We ran r2SCAN on LaSnF (P4/nmm) and found that its hyperbolic bandwidth is 0.75 eV, its chroma in the L*a*b* color space is 2, its L* value is 69, its a* value is 2, its colour coordinate b* is -1 and its smallest principal value of ħω_p is 1.12 eV. We ran r²SCAN+rVV10 on Sc<sub>3</sub>Sb<sub>2</sub>S (P-3m1) and found that its hyperbolic bandwidth is 0.14 eV, its chroma in the L*a*b* color space is 4, its L* value is 71, its a* value is 1, its colour coordinate b* is 4 and its smallest principal value of ħω_p is 2.21 eV. We ran r²SCAN+rVV10 on AlZrTe (P4/nmm) and found that its hyperbolic bandwidth is 0.00 eV, its chroma in the L*a*b* color space is 2, its L* value is 69, its a* value is -1, its colour coordinate b* is -2 and its smallest principal value of ħω_p is 2.67 eV. When TiTe<sub>5</sub> (Cmcm) is calculated with r²SCAN+rVV10, the hyperbolic bandwidth is 0.00 eV, the chroma in the L*a*b* color space is 2, the L* value is 73, the a* value is -1, the colour coordinate b* is 2 and the solar absorption efficiency of a flat surface is 50 %. When In<sub>4</sub>SbTe<sub>3</sub> (Pm-3m) is calculated with r2SCAN, the hyperbolic bandwidth is 0.00 eV, the chroma in the L*a*b* color space is 9, the L* value is 76, the a* value is 3, the colour coordinate b* is -9 and the smallest principal value of ħω_p is 6.12 eV. When BaTiSb (P4/nmm) is calculated with r2SCAN, the hyperbolic bandwidth is 0.00 eV, the chroma in the L*a*b* color space is 10, the L* value is 65, the a* value is 4, the colour coordinate b* is 9 and the solar absorption efficiency of a flat surface is 63 %. We ran r2SCAN on Na<sub>2</sub>PdSn (F-43m) and found that its hyperbolic bandwidth is 0.00 eV, its chroma in the L*a*b* color space is 43, its L* value is 73, its a* value is 24, its colour coordinate b* is 36 and its smallest principal value of ħω_p is 5.91 eV. We ran r2SCAN on SrTa4O8 (R3m) and found that its hyperbolic bandwidth is 0.23 eV, its chroma in the L*a*b* color space is 19, its L* value is 70, its a* value is -12, its colour coordinate b* is 14 and its solar absorption efficiency of a flat surface is 69 %.